{"compound": "Pu4S3OF4", "space_group": "I-42m", "method": "DFT-r2SCAN", "remark": "doubtful: it includes the strain energy of another functional's geometry", "mixing energy relative to PuOF and PuSF in the P4/nmm structure [meV atom⁻¹]": 68.72}